Computed values

bare NiSi(010), in the setting Pnma, whose b is the shortest axis, surface Ni atom (bonded to 6 Si; 2.0 Å below the surface's top heavy atom; one of 4 alike)
functional: r²SCAN ΔSCF on r²SCAN+rVV10 geometries
remark: its lab check passed, but had no case like this; the thin slab distorts; the surface is metastable, as it has a lower form
core-level Ni 2p3/2 binding-energy shift (relative to the substrate's own line): -0.19 eV
initial-state part of the Ni 2p3/2 shift (relative to the substrate's own line): -0.24 eV
final-state (screening) part of the Ni 2p3/2 shift (relative to the substrate's own line): 0.05 eV